Computed values

PdInSe2 (space group R-3m) / r2SCAN / compression modulus 84 GPa
cubic Co₃FeN₄ (space group P4̄3m, no. 215) / r2SCAN / ΔHf 0.06 eV atom⁻¹
cubic Hf₃ZrN₄ (space group Pm3̄m, no. 221), H interstitial (Hᵢ) / r2SCAN (remark: sensitive to the k-mesh) / interstitial hydrogen binding energy -1.46 eV
orthorhombic Ca₃Au(031) surface (space group Pnma, no. 62) / r2SCAN / work function 2.95 eV